Computed values

[r²SCAN] NbFe2 (space group Fd-3m), neutral antisite Nb on the Fe sublattice, supercell size: 24 atoms, chemical potential limit: Fe-rich: formation energy = 0.60 eV
[r2SCAN+D3(BJ)] γ-GaSe (space group R3m), In substituting for Ga (site 2 of 2), 1 in 14: substitution energy = 0.15 eV
[r2SCAN+D4] chalcopyrite ZnSiSb2, (110) surface plane, film thickness 12.8 Å: ionization energy = 4.84 eV
[PBEsol] YIrZn (space group Cmcm), Co substitutional on Ir, substituted fraction x = 1/12: substitution energy = 1.17 eV